* *Al(CH3)2Cl + *IrCl(CO)3 → *Al(CH3)2Cl2 + *Ir(CO)3 on the mixed Al/Ir-terminated IrAl(110) surface: optB88-vdW//rev-vdW-DF2 (remark: the same calculation in rev-vdW-DF2 missed its lab check; only an estimate, as no saddle converged; further bonds break past the saddle) E_a relative to separately adsorbed reactants 1.29 eV
* the reaction Ir(acac)* + O* → Ir(CH3C(O)CC(CH3)O)* + OH* on Ir(211), acac: acetylacetonate: rev-vdW-DF2 (remark: this method missed its lab check) E_a relative to separately adsorbed reactants 1.65 eV
* the reaction MoOCl3* + BH2* → MoOCl2* + BH2Cl* on Mo(110): r2SCAN+rVV10//rev-vdW-DF2 (remark: the same calculation in rev-vdW-DF2 missed its lab check; only an estimate, as no saddle converged) E_a relative to separately adsorbed reactants 1.27 eV
* H2(ads) + O(ads) → OH(ads) + H(ads) on Al-terminated RuAl(100): rev-vdW-DF2 (remark: this method missed its lab check) E_a relative to separately adsorbed reactants 0.22 eV